[r²SCAN] zinc-blende cadmium(II) telluride (No. 216), V_Cd–F_Te pair, charge state -1: average net Bader charge of 2 cadmium atoms at a distance of 5.0 Å from the defect centre = 0.58 e, average net Bader charge of 2 tellurium atoms at a distance of 5.2 Å from the defect centre = -0.60 e, Bader atomic charge at a single Cd site (distance to defect centre: 6.2 Å) = 0.59 e, average net Bader charge of 2 cadmium atoms at a distance of 6.4 Å from the defect centre = 0.59 e
[r²SCAN] ScAl (No. 221), vacancy-mediated Cd diffusion, on the Sc sublattice, in a pair with one Sc vacancy: QB(Cd, TS) from Bader charge analysis = -0.59 e, μ(Cd) at the transition state = 0 μ_B, relaxation volume at the saddle point = -1.0 Å^3, shortest Cd-Al interatomic distance at the saddle point = 2.80 Å, shortest Cd-Sc interatomic distance at the saddle point = 3.00 Å
[r²SCAN] WC (P-6m2), Cd migration by the vacancy mechanism, on W's site, paired with a vacancy of W: QB(Cd, TS) from Bader charge analysis = 0.61 e, μ(Cd) at the transition state = 0 μ_B, relaxation volume at the saddle point = 3.2 Å^3, shortest Cd-C interatomic distance at the saddle point = 2.17 Å, shortest Cd-W interatomic distance at the saddle point = 2.54 Å
[r2SCAN+rVV10] single Cd atom on suspended h-BN monolayer containing one Stone-Wales (5-7-7-5) defect, adsorption site on approach from below (remark: the atom heals the defect): net Bader charge of Cd = 0.03 e, μ_Cd (Hirshfeld) = 0.00 μ_B, net magnetic moment (spin) = 0.0 μ_B, minimum Cd–B separation = 3.59 Å, minimum Cd–N separation = 3.61 Å